Calculated properties

At the r2SCAN meta-GGA level, trigonal RbK3Zn2H8 [P-3m1, no. 164] shows an electron effective mass in the ab plane of 1.1 m₀ and a c-axis electron effective mass of 0.88 m₀.